[r2SCAN] Pd5SiSn (P4/mmm, No. 123): total magnetic moment per atom = 0.00 μ_B/atom
[r²SCAN+rVV10] RbHSe·H2O (Cmc2_1, No. 36): total magnetic moment per atom = 0.00 μ_B/atom
[r2SCAN] B2Li3Mg2Ti2 (P-6m2, No. 187): total magnetic moment per atom = 0.00 μ_B/atom
[r²SCAN+rVV10] Li2Zn(CO3)2 (P-1): total magnetic moment per atom = 0.00 μ_B/atom
[r2SCAN] F6MnTc (P4_2nm, No. 102): total magnetic moment per atom = 0.00 μ_B/atom
[r²SCAN+rVV10] GeRh2Te2 (P-3m1, No. 164): total magnetic moment per atom = 0.00 μ_B/atom
[r²SCAN+rVV10] BiCaNa (P4/nmm, No. 129): total magnetic moment per atom = 0.00 μ_B/atom
[r²SCAN+U] CoO7PV (P2_1, No. 4): total magnetic moment per atom = 0.00 μ_B/atom